Computed values

orthorhombic CrIr3Ru2 (space group No. 38), -1.5% uniaxial strain along [010], other dimensions held by DFT (PBEsol) -> density of states N(E) averaged over approximately E_F ± 0.2 eV 0.739 states/eV per atom, E(ε) − E(0) 6.877 meV per atom, uniaxial stress σ (positive in tension) -10.98 GPa
tetragonal HfCdMg2 (space group No. 123) by DFT (LDA) -> density of states N(E) averaged over approximately E_F ± 0.2 eV 0.662 states/eV per atom, average electron speed at the Fermi level 4.458 10⁵ m/s
orthorhombic Ti2Br5F (space group No. 38) by DFT (LDA) (remark: doubtful: this method may have relaxed the cell to another structure than the given one) -> density of states N(E) averaged over approximately E_F ± 0.2 eV 0.341 states/eV per atom
InTa3Bi5 (space group P6/mmm) by M06-SX (remark: doubtful) -> density of states N(E) averaged over approximately E_F ± 0.2 eV 0.380 states/eV per atom